DFT results

OH* → H* + O* on CH3C-precovered Rh(111) (6.0 CH3C/nm²), 1.01 nm² cell by harmonic transition-state theory on r2SCAN+rVV10//rev-vdW-DF2 (remark: the same calculation in rev-vdW-DF2 missed its lab check on clean surfaces' barriers; the slab's lower magnetic state isn't used) → log10(kf/s⁻¹) at 200 °C 4.0, log10(kf/s⁻¹) at 300 °C 5.6, log10(kf/s⁻¹) at 400 °C 6.7, 300 °C reverse rate constant per site at unit coverages, log10(k/s⁻¹) 2.7
polar orthorhombic ZrO2 (space group Pca2_1) with 6.25% of the cations replaced by La and 6.25% by Ta, (001) film at -2% biaxial strain, one quasi-random Zr28La2Ta2O64 cell by r2SCAN+rVV10 (remark: not checked against measurements) → a lattice parameter 5.185 Å, unit-cell edge b 4.995 Å, lattice constant c 5.189 Å
MoO2(CH3)Cl* + H* → MoO2Cl* + CH4* on Mo(111) by rev-vdW-DF2 (remark: this method missed its lab check) → barrier height from the separately adsorbed reactants 0.89 eV
N_O in amorphous In-Ga oxide (In:Ga = 3:1), at an O site originally bonded to Ga at 1.84 Å, Ga at 1.88 Å, In at 2.18 Å, Fermi level at the conduction band minimum, against ½N2 and ½O2 by DD-PBE0 (remark: a learned potential made the glass; not checked against measurements, and a related check on crystals missed; a single hole may be bound too weakly; one site in one model) → E^f (q = 0) 4.78 eV
TiN [Fm-3m], O(i), most stable site, O next to 4 Ti and 4 N by DFT-r2SCAN (remark: rough, from a coarse k-mesh) → relaxation volume ΔV_rel 12.2 Å3
aqueous cleavage of the Si-O bond of Si-OH at a corner of the cube Si8O12, whose other corners bear H (a cluster model of SiO2) by HF2⁻, 3 further explicit waters, etchant at 1 mol/L, associative path by PBE0-D3(BJ)/SMD//B3LYP-D4 (remark: this method missed its lab check) → ΔG‡(25 °C, largest rise from reactants or any earlier minimum) 63.7 kJ mol⁻¹, log₁₀(k_TST/s⁻¹) per bond (25 °C, [etchant] = 1 M) 1.6
nitrogen substituting for oxygen in amorphous indium gallium zinc oxide (In:Ga:Zn = 1:1:2), at an O site originally bonded to Ga at 1.92 Å, Zn at 1.94 Å, Zn at 2.03 Å, In at 2.20 Å by DFT-HSE06 (remark: a learned potential made the glass; not checked against measurements, and a related check on crystals missed; the RPA puts such levels lower in energy; one site in one model) → (+/-) charge transition level below the CBM 1.01 eV
CuNbTe2 [P21/m], r2SCAN structure, axes b < a < c by PBEsol + Boltzmann transport with a constant relaxation time (remark: the same calculation in r2SCAN missed its lab check on Hall coefficients for a constant mean free path; so anisotropic that a polycrystal's value can lie far from the mean) → ordinary Hall effect (OHE) coefficient averaged over orientations at 295 K (weak field, negative for electrons) 0.227 ×10⁻¹⁰ m³/C
yttrium interstitial in methylated silica glass (SiCOH) with two methyls per three silicon atoms, charge +2, Fermi level at mid-gap, mean over cells' lowest sites by PBEsol on r2SCAN geometries (remark: not checked against measurements; the glass is a bond-switching model) → E_sol (ref. bulk Y) 1.07 eV, incorporation energy relative to an isolated Y atom -3.55 eV
amorphous gallium-zinc oxide (2:1 Ga:Zn), Ga atom (bonded to 4 O; 2.64 Å from the defect) at interstitial H (charge +1; as a hydroxyl; nearest metals Ga at 2.2 Å, Ga at 2.3 Å, Ga at 2.6 Å, Ga at 2.8 Å and Ga at 3.4 Å) by HSE06 on r2SCAN geometries (remark: such values missed their lab check; a learned potential made the glass) → ⁷¹Ga quadrupolar coupling constant C_Q -11.4 MHz
OH-covered Cu2O(100) (5.6 bridging OH per nm²), a model for native Cu oxide, full inhibitor layer of bis(dimethylamino)dimethylsilane (bound by SiMe2(NMe2)2 + H* → SiC4H12N* + C2H7N), 1.43 nm² cell, 1.4 molecules per nm² by r2SCAN+rVV10 (remark: this method missed its lab check on layers' densities and losses) → mean energy of reaction per molecule -1.29 eV, reaction energy of putting back the most weakly held molecule -1.34 eV
InGaZnO4 in a low-density amorphous state at 5.24 g/cm³, Zn atom (bonded to 4 O at 1.95 to 2.08 Å), defect-free, quenched sample 6 by LAK on r2SCAN geometries (remark: such values missed their lab check; a learned potential made the glass) → ⁶⁷Zn C_Q -18.1 MHz
tetragonal ZrO2 (P42/nmc) whose cation sites are 3.12% Al and 3.12% Sc and whose O sites are 1.56% vacant for charge compensation, stress-free, one quasi-random Zr30AlScO63 cell by r2SCAN+rVV10 → average AIM (Bader) charge of Al 2.58 e, average AIM (Bader) charge of Zr 2.69 e, average AIM (Bader) charge of Sc 2.12 e, average AIM (Bader) charge of O -1.36 e
wet-etch step in which aqueous HF2⁻ cleaves Si(OH)3-Cl at the Si-Cl bond, 3 further explicit waters, etchant at 1 mol/L, associative path by B3LYP-D4/C-PCM (remark: this method missed its lab check) → Gibbs free energy increase at 25 °C between the two points that define the ωB97M-V barrier 40.2 kJ mol⁻¹
single Zn atom on free-standing ML 1H-NbS2 with one empty S column by r2SCAN+rVV10 on rev-vdW-DF2 geometries (remark: not checked against measurements; noisy, as this method makes the sheet falsely magnetic) → activation energy for penetration of the sheet from the site where it lands 1.77 eV
nitrogen substituting for oxygen in amorphous indium gallium zinc oxide (In:Ga:Zn = 3:1:1), at an O site originally bonded to In at 2.03 Å, In at 2.06 Å, In at 2.09 Å by DFT-r2SCAN (remark: a learned potential made the glass; not checked against measurements, and a related check on crystals missed; the RPA puts such levels lower in energy; one site in one model) → (+/-) charge transition level below the CBM 0.03 eV
amorphous phase of In-Ga-Zn-O with 1:2:1 cation stoichiometry, O atom (bonded to 1 Ga and 2 Zn; 3.64 Å from the defect) at an O vacancy (charge 0; the missing O was bonded to 1 In, 2 Ga and 1 Zn; nearest metals In at 1.4 Å, Ga at 1.8 Å, Zn at 2.5 Å, Ga at 2.5 Å and Ga at 3.5 Å) by HSE06 on r2SCAN geometries (remark: such values missed their lab check; a learned potential made the glass) → ¹⁷O QCC (C_Q) 5.76 MHz
(111) Ni2Si surface [Pnma], outer planes as cut: Ni/Ni/Ni/Ni at depths of 0.0/0.1/0.3/0.4 Å, axes: 5.0 × 3.7 × 7.0 Å by RPBE//rev-vdW-DF2 (remark: not checked against measurements) → E_surf (at mid-range chemical potentials) 1.9 J/m²
amorphous Al2O3 with 7.2 OH per nm², surface O atom (bonded to 3 Al, and to Hf of the adsorbate; 1.7 Å below the adsorbate-free surface's top heavy atom) beside intact adsorbed HfBr4, coverage 0.90 per nm² by r2SCAN+rVV10 (remark: one small patch, and a learned potential made the glass; the surface is metastable, as it has a lower form; a bond of the surface opens) → shortest O–Al bond length 1.86 Å, largest bonded O–Al distance 1.98 Å, d(O–Hf_ads) 2.35 Å
magnesium cluster containing 3 atoms, supported on copper(111), lowest form found, unreacted with the surface by RPBE (remark: the same calculation in r2SCAN+rVV10 missed its lab check) → Eb = [n E_adatom/slab − E_cluster/slab − (n − 1) E_slab]/n 0.00 eV, energy required to detach a single atom from the cluster onto the bare surface as an isolated adatom 0.09 eV, E/atom above the bulk metal -0.01 eV, E_bind per atom, free-atom reference (positive = stable) 1.34 eV
scission of surface-bound CH2OH into surface-bound CH2 and OH on Co(0001) by rev-vdW-DF2 → length of the breaking C-O bond in the transition state 1.95 Å, abs(ν_imag) at the TS, rigid slab 329 cm-1, Q_ads^TS (Bader, net) -0.61 e, ΔE_ZPE‡ for the forward reaction -0.09 eV
Nb3Ga2 [P4/mbm], r2SCAN structure by DFT-r2SCAN → G/A (ballistic) across (001) 0.567 ×10¹⁵ S/m², G/A (ballistic) across (100) 0.351 ×10¹⁵ S/m², G/A (ballistic) across (110) 0.334 ×10¹⁵ S/m², G/A (ballistic) across (101) 0.522 ×10¹⁵ S/m², G/A (ballistic) across (111) 0.489 ×10¹⁵ S/m²
SrF2(111), reaction Sr* + F* + CH4(g) → Sr(CH3)* + HF(g) at a top Sr atom (originally bonded to 7 F), 1.29 nm² cell by HSE06-D3(BJ)//r2SCAN+rVV10 (remark: not checked against measurements) → reaction energy of the ligand uptake step 3.06 eV
amorphous SiO2 surface at a coverage of 4.1 OH per nm², surface O atom (bonded to Si, and to C of the adsorbate; accepting an H bond from O; 0.9 Å below the adsorbate-free surface's top heavy atom) beside reacted HCHO (inserted into a surface Si-O bond), coverage 0.69 per nm² by HSE06 ΔSCF on r2SCAN+rVV10 geometries (remark: its lab check passed, but had no case like this; one small patch, and a learned potential made the glass; the surface is metastable, as it has a lower form; other products may be lower) → binding energy Eb of the oxygen 1s level with respect to the vacuum level of the surface without adsorbates (calibrated to one measured line) 538.80 eV, O 1s binding energy shift relative to the substrate peak 0.63 eV